Within DFT-r2SCAN, C49-TiSi2 on InP(110) is found to have an interface energy of 0.467 J/m².
Pt on CdSe(0001) was studied in DFT-r2SCAN, where its interface energy equals 0.801 J/m².
Within DFT-r2SCAN, the ZrSi$_2$–InAlP$_2$(001) interface is found to have an interface energy of -0.451 J/m².
V on InAlP2(110) was studied in DFT-r2SCAN, where its interface energy equals 0.00232 J/m².
the Cu–InGaAs$_2$(001) interface was studied in DFT-r2SCAN, where its interface energy equals 1.02 J/m².
Within DFT-r2SCAN, the NiAl–GaSb(001) interface is found to have an interface energy of 1.39 J/m².
the ZrSi–AlP(001) interface was studied in DFT-r2SCAN, where its interface energy equals 1.16 J/m².
the V–ZnSe(110) interface was studied in DFT-r2SCAN, where its interface energy equals 0.591 J/m².
Within DFT-r2SCAN, the Cd–AlAs(001) interface is found to have an interface energy of 0.650 J/m².
Within DFT-r2SCAN, ScAs on AlGaAs2(110) is found to have an interface energy of 0.734 J/m².
Within DFT-r2SCAN, the Bi–AlP(001) interface is found to have an interface energy of 0.991 J/m².
the Ag–AlGaAs$_2$(110) interface was studied in DFT-r2SCAN, where its interface energy equals 0.932 J/m².
Within DFT-r2SCAN, the Rh$_2$Si–Ge(001) interface is found to have an interface energy of 0.731 J/m².
Within DFT-r2SCAN, the Ni$_2$Si–AlP(001) interface is found to have an interface energy of 1.48 J/m².
the Pt$_2$Si–GaAs(110) interface was studied in DFT-r2SCAN, where its interface energy equals 0.806 J/m².
Within DFT-r2SCAN, Ga on InAs(001) is found to have an interface energy of 0.356 J/m².